SevenNet-0 (machine-learned potential) gives cubic antiperovskite Na<sub>3</sub>OI ((001) plane strained biaxially by -2.4%) an energy difference ΔE with respect to the unstrained lattice of 5.630 meV/atom and an average in-plane stress (σ<sub>xx</sub> + σ<sub>yy</sub>)/2 (tensile > 0) of -1.873 GPa.
revPBE gives orthorhombic TiPdSi [F222] a density of states within about 0.2 eV of the Fermi energy of 0.851 states/eV per atom.